First-principles data

According to rev-vdW-DF2, Ge4STe3 (space group Pm, monoclinic) (biaxial ε∥ = +2.25%, (001) plane) has a lattice constant a of 4.416 angstrom, a b-axis lattice constant of 4.209 angstrom, a cell length c of 11.93 angstrom, a calculated density of 5.304 g/cm3, an avg. NN distance rNN of 2.717 angstrom and a smallest first-neighbour distance of germanium of 2.486 angstrom. At the DFT-r2SCAN level, Si2W (space group Fm-3m, cubic) shows a calculated density of 7.939 g/cm3, an avg. NN distance rNN of 2.536 angstrom, a lattice constant a of 5.856 angstrom and a closest interatomic contact involving tungsten of 2.536 angstrom. Measurements on Si2W (tetragonal, I4/mmm) find a density of 9.87 g/cm³ (theoretical density). According to Tersoff (force field), C3Si (space group P-4m2, tetragonal) (biaxial ε∥ = +1%, (001) plane) has a cell volume per atom of 9 Å3/atom. At the DFT-PBEsol level, GeSi3 (space group C2/m, monoclinic) (P = 1 GPa) shows a cell volume per atom of 21 Å3/atom.